DFT results

According to PBEsol+D3, a two-dimensional (2D) nanosheet of CuSe₂Cl [P2₁/c] (5 layers) has an electron affinity of 4.9 eV.